First-principles data

With HSE06+D3, we obtain for o-FeLuO3 a formation energy from the elements of -2.79 eV/atom.

With DFT (PBE), we obtain for Fe2BP3O12 [P63/m] a formation energy from the elements of -1.95 eV/atom.